Task: estimate the r2SCAN on HSE06 geometries result for As on O's site in monoclinic HfO2 (P21/c) (charge +2, spin 1/2, on the O site with 3 Hf at a mean 2.08 Å, about C1 symmetry, nucleus: Hf with 6 O at 2.04 to 2.19 Å and 1 As at 2.56 Å, 2.56 Å from the atom with the most spin) (remark: this charge is never the stable one; the isotropic part lacks core polarization).
Answer: isotropic hyperfine coupling constant of ¹⁷⁷Hf 15.5 MHz and ¹⁷⁷Hf anisotropic hyperfine parameter b (A∥ = a + 2b) 4.97 MHz

Q: What does ωB97M-V//ωB97X-D3(BJ) give for the gas-phase electron-impact dissociative ionization e + ReO2Cl2 → ReOCl2⁺ + O + 2e (remark: not checked against measurements; a ground state's spin is unsure)?
A: The 0 K thermochemical threshold energy is 14.61 eV.

Task: estimate the G₀W₀@r2SCAN + r2SCAN relaxation energies result for Ge-site As (As_Ge) in α-quartz germanium dioxide (remark: the host's gap may be too narrow; not converged with the cell's size; not checked against measurements).
Answer: (-/+) transition level above the valence band 4.89 eV

Q: What does rev-vdW-DF2 give for RhF3 (R-3c) (remark: not checked against measurements)?
A: The ΔEf is -1.60 eV/atom.
As measured, RhF3 (R-3c) has a formation enthalpy of -143.6 kcal/mol, or -1.557 eV/atom (298 K).

Task: estimate the CCSD(T)//ωB97X-D3(BJ) result for gaseous ZrCpCl (name: chloro(cyclopentadienyl)zirconium) (remark: not checked against measurements; a ground state's spin is unsure).
Answer: adiabatic electron affinity (AEA) 0.79 eV and vertical detachment energy of the anion 0.82 eV

Task: estimate the PBE0-D3(BJ)/SMD//B3LYP-D4 with no outer waters result for the aqueous conversion of [Zn(C2H3N4)(H2O)5]⁺ (octahedral, singlet, ligand bound by 1 ring N) to [Zn(C2H4N4)(OH)(H2O)3]⁺ (trigonal bipyramidal, singlet, ligand bound by 1 ring N, protonated at ring N) (balanced by liquid water; ligand, in any protonation state: 3-amino-1,2,4-triazole) (remark: not checked against measurements).
Answer: Gibbs energy change under standard-state conditions at 25 °C -12.3 kJ/mol

Q: What does harmonic transition-state theory on RPBE//rev-vdW-DF2 give for the reaction BH2Cl* → BH2* + Cl* on Rh(211)?
A: The log10 of the forward rate coefficient in s⁻¹ at 200 °C is 10.1, the log10 of the forward rate coefficient in s⁻¹ at 300 °C is 10.6, the log10 of the forward rate coefficient in s⁻¹ at 400 °C is 11.0, the log10(k_rev/s⁻¹) at 300 °C, per site at unit coverages is 2.9 and the log10 of the reaction probability per gas-surface collision at 300 °C is 0.0.

Q: What does PBEsol + Boltzmann transport with a constant mean free path give for P1 Rh1 Ta1 (No. 62) (r2SCAN structure, axes b < a < c) (remark: the same calculation in r2SCAN missed its lab check)?
A: The ordinary low-field Hall coefficient RH for B ∥ a at 295 K (negative for electrons) is -0.779 ×10⁻¹⁰ m³/C, the weak-field ordinary Hall coefficient at 295 K with the magnetic field along the b axis is -5.34 ×10⁻¹⁰ m³/C, the initial slope dρ_H/dB of the ordinary Hall resistivity at 295 K for B ∥ c (negative if electron-like) is -3.19 ×10⁻¹⁰ m³/C and the ordinary RH at 295 K (low-field limit, directional average, negative if electron-like) is -3.10 ×10⁻¹⁰ m³/C.

Task: estimate the LAK + Boltzmann transport with a constant relaxation time result for Au3 Rb2 (No. 71) (r2SCAN structure, axes a < b < c) (remark: the same calculation in r2SCAN missed its lab check on Hall coefficients for a constant mean free path; so anisotropic that a polycrystal's value can lie far from the mean).
Answer: ordinary low-field Hall coefficient RH for B ∥ a at 295 K (negative for electrons) -4.52 ×10⁻¹⁰ m³/C, weak-field ordinary Hall coefficient at 295 K with the magnetic field along the b axis -5.07 ×10⁻¹⁰ m³/C, initial slope dρ_H/dB of the ordinary Hall resistivity at 295 K for B ∥ c (negative if electron-like) 0.098 ×10⁻¹⁰ m³/C and ordinary RH at 295 K (low-field limit, directional average, negative if electron-like) -3.16 ×10⁻¹⁰ m³/C

Task: estimate the r2SCAN-D4//ωB97X-D3(BJ) result for gaseous GeH3Br (name: bromogermane) (remark: this method's mean absolute error is over its lab check's limit).
Answer: vertical ionisation energy (VIE) 10.38 eV

Q: What does RPBE on r2SCAN geometries give for amorphous Ti42C17N41 with one Ti atom replaced by Ga (mean over sites) (remark: not checked against measurements; a learned potential made the glass; some hops end in hardly any well; sites were chosen for an easy hop of the host's atom)?
A: The activation barrier for a jump into an adjacent vacant Ti site is 0.53 eV.

Q: What does r2SCAN+rVV10 give for TaCl5 adsorbate on a substrate-free MoS2 monolayer (coverage 0.72 per nm², intact) (remark: not checked against measurements)?
A: The energy of adsorption, negative when adsorption is favorable is -0.45 eV.

Q: What does a collision-limit estimate on r2SCAN-D4//PBE0-D3(BJ) with Lindemann falloff give for the gas-phase reaction Co(iPr-amd)2 → Co(iPr-amd) + iPr-amd (iPr-amd: N,N'-diisopropylacetamidinate) (remark: not checked against measurements)?
A: The log10(k_max / s⁻¹) at 300 °C in 100 Pa N2, with k_max an upper bound on the rate constant is -15.6.

Q: What does PBEsol ΔSCF on r2SCAN+rVV10 geometries give for a C atom (in C4H8O; bonded to 2 H and 2 C; one of 2 alike) of reacted butanal (turned into C5H11O (with CH3 from the slab, on Si)) on α-cristobalite SiO2 (101) with a trimethylsiloxy grafting density of 2.4 nm⁻² and a surface OH density of 2.4 nm⁻² (coverage 0.61 per nm²) (remark: not checked against measurements; one of several forms of this termination; other products may be lower)?
A: The core-level C 1s binding-energy shift (relative to C bonded to 2 H and 2 C in gaseous butanal, 1.52 and 1.52 Å from its heavy neighbours) is -1.24 eV.

Q: What does a collision-limit estimate on ωB97M(2)//PBE0-D3(BJ) give for the gas-phase reaction Sb(NiPr2)3 → Sb(NiPr2)2 + NiPr2 (remark: not checked against measurements)?
A: The maximum possible log10 k∞ at 200 °C, k∞ in s⁻¹ is -0.9, the maximum possible log10 k∞ at 300 °C, k∞ in s⁻¹ is 3.0 and the maximum possible log10 k∞ at 400 °C, k∞ in s⁻¹ is 5.7.

Q: What does r2SCAN+rVV10 give for sphalerite-structure ZnO:Mg (25 at.% of cations) (stress-free, one quasi-random Zn36Mg12O48 cell) (remark: not checked against measurements)?
A: The E − Ewz is 24.8 meV per formula unit.

Q: What does binary-encounter-Bethe (BEB) theory on Hartree-Fock orbitals with an ωB97M-V threshold give for gaseous HfCl3(NMe2) (name: trichloro(dimethylamido)hafnium) (remark: not checked against measurements; Hartree-Fock's electronic state may differ from DFT's)?
A: The total electron impact ionisation cross-section at 10 eV is 0.125 Å², the total electron impact ionisation cross-section at 12 eV is 0.423 Å², the total electron impact ionisation cross-section at 15 eV is 2.10 Å², the total electron impact ionisation cross-section at 20 eV is 6.77 Å², the total electron impact ionisation cross-section at 30 eV is 13.3 Å² and the total electron impact ionisation cross-section at 50 eV is 18.6 Å².

Q: What does r2SCAN on PBEsol geometries give for O atoms dispersed at random in the lattice interstices of niobium trialuminide (No. 139) (D022 structure, 3.1 per 100 lattice sites)?
A: The approximate relative contribution of aluminum to the PDOS at EF is 6 %, the approximate relative contribution of niobium to the PDOS at EF is 92 % and the approximate relative contribution of oxygen to the PDOS at EF is 2 %.

Task: estimate the r²SCAN result for the 12 O atoms (those within 4 Å of the defect) at an O vacancy holding one H (charge +1; as H on metal; the missing O was bonded to 1 In, 1 Ga and 1 Zn; nearest metals Ga at 1.6 Å, In at 2.1 Å, Zn at 2.4 Å, Zn at 3.2 Å and Zn at 3.3 Å) in amorphous In-Ga-Zn-O (In:Ga:Zn = 1:1:2) (remark: not checked against measurements; a learned potential made the glass; without the cell's charged background, about 0.2 eV higher per unit of positive charge).
Answer: average O 1s XPS binding-energy shift (initial-state approximation, referenced to the same atoms without the defect) 0.21 eV

Task: estimate the PBEsol result for polar orthorhombic (Pca21) ZrO2 with La on 12.5% of the cation sites and Ta on 12.5% of the cation sites (stress-free, one quasi-random Zr24La4Ta4O64 cell) (remark: not checked against measurements; the polar phase is strongly distorted).
Answer: unit-cell parameter a 5.341 Å, lattice constant b 5.113 Å and unit-cell parameter c 5.161 Å

Task: estimate the HSE06 result for Al on Si's site next to a vacancy of O in Si2N2O (Cmc21) (charge 0, spin 1/2, about C1 symmetry, nucleus: N with 3 Si at 1.71 to 1.74 Å, 1.71 Å from the atom with the most spin, the 3rd highest in isotropic coupling's size of 3 such) (remark: this charge is never the stable one).
Answer: p-projected spin magnetization within the atom's PAW sphere 0.047 electrons

Q: What does r2SCAN + Landauer transport give for Mn solute at the Σ5 (210)[001] STGB in bcc Mo (substituting for Mo, 1.13 solute atoms per nm²) (remark: this method missed its lab check on pure metals' clean boundaries; what a magnetic solute adds depends strongly on the functional; the functionals differ on the solute's moment; may not be converged)?
A: The increase in resistance-area product over the clean boundary is -0.028 fΩ m², the RA product is 0.918 fΩ m², the R̄ is 52.7 % and the area-normalised Landauer conductance, G/A is 0.5736 ×10¹⁵ S/m².

Task: estimate the detailed balance with unit sticking on RPBE//rev-vdW-DF2 result for fluorine adatom on the silicon-terminated NiSi2(111) surface (remark: the same calculation in rev-vdW-DF2 missed its lab check on binding energies).
Answer: log10(k_des/s⁻¹) at 200 °C -38.3, log10(k_des/s⁻¹) at 300 °C -29.1 and log10(k_des/s⁻¹) at 400 °C -22.6

Task: estimate the RPBE-D3//r2SCAN+rVV10 result for HCl adsorbed on fluorinated bixbyite Y2O3(111), with 3.1 bridging F per nm² (coverage 0.52 per nm², reacted: split into Cl (on Y) and H (on O), 1 Cl-H bond opened) (remark: not checked against measurements; other products may be lower).
Answer: reactive adsorption energy from the gas (negative if exothermic) -2.39 eV

Task: estimate the r²SCAN result for a Zn atom (bonded to 4 O; 2.82 Å from the defect) at interstitial H (charge -1; as H on metal; nearest metals In at 1.8 Å, Zn at 1.8 Å, In at 2.8 Å, Zn at 2.8 Å and Zn at 3.0 Å) in amorphous In-Ga-Zn-O (In:Ga:Zn = 3:1:2) (remark: such values missed their lab check; a learned potential made the glass; usually not the lowest form at this charge; includes a lasting rearrangement of the glass).
Answer: ⁶⁷Zn C_Q -16.5 MHz and asymmetry parameter η of the electric field gradient tensor 0.07

Q: What does r²SCAN give for titanium aluminum carbide 312 MAX phase (remark: not checked against measurements)?
A: The electron-phonon coupling strength λ is 0.199, the λtr (∥ a) is 0.208, the transport electron-phonon coupling constant λtr along c is 0.202 and the ω_log is 37.2 meV.

Q: What does detailed balance with unit sticking on r2SCAN+rVV10//rev-vdW-DF2 give for PtO2* on Pt(111) (remark: the same calculation in rev-vdW-DF2 missed its lab check on binding energies)?
A: The log10(k_des/s⁻¹) at 200 °C is -21.1, the log10(k_des/s⁻¹) at 300 °C is -14.4 and the log10(k_des/s⁻¹) at 400 °C is -9.8.

Task: estimate the rev-vdW-DF2 result for an interstitial O atom in the subsurface layers of the Al/Ni-terminated NiAl(110) slab (the most weakly bound atom of an adsorbed layer of 10.0 O atoms/nm² (7 per cell), with the others left on the surface, most stable site up to 2.15 Å deep) (remark: this method missed its lab check on pure metals).
Answer: energy relative to the O adatom 0.84 eV

Q: What does B2GP-PLYP-D3(BJ)//ωB97X-D3(BJ) give for the gas-phase dissociation AcOMe → CH3OC(O)CH2 + H (parent molecule: methyl acetate) (remark: not checked against measurements)?
A: The bond dissociation energy D_0 is 4.11 eV.

Task: estimate the transition-state theory on rev-vdW-DF2//r2SCAN+rVV10 result for the reaction Hf(NEtMe)4 → Hf(NEtMe)3* + NEtMe* (Hf(NEtMe)4 = tetrakis(ethylmethylamido)hafnium) at a full inhibitor layer of (dimethylamino)trimethylsilane (bound by SiMe3(NMe2) → SiC5H14N* + ½ H2; 2.0 per nm²) on bare W(110) surface (1.48 nm² cell, gas at 10 Pa) (remark: not checked against measurements; its electronic state is in doubt; the inhibitors move aside, over an unknown barrier; the product can fall back, so it assumes a further step that takes 1 s; with estimated vibrations).
Answer: common logarithm of the net per-site reaction rate in s⁻¹ at 150 °C, competition from other reactions ignored -29.9, common logarithm of the net per-site reaction rate in s⁻¹ at 250 °C, competition from other reactions ignored -28.1 and common logarithm of the net per-site reaction rate in s⁻¹ at 350 °C, competition from other reactions ignored -26.8

Q: What does r2SCAN-D4//ωB97X-D3(BJ) give for the gas-phase dissociation Ge(NMe2)4 → Ge(NMe2)3 + NMe2 (remark: not checked against measurements)?
A: The bond dissociation energy D_0 is 2.66 eV.

Task: estimate the RPBE on r2SCAN+rVV10 geometries result for one Ru atom on free-standing monolayer 1T-PtSe2 with one Pt vacancy (remark: not checked against measurements; a trap on the path costs more to leave; from below, a trap on the path costs more to leave; assumes that the spin changes freely).
Answer: through-layer migration barrier for an atom landing on the upper face, relative to its landing site 1.16 eV and penetration barrier from below, relative to the landing site 3.50 eV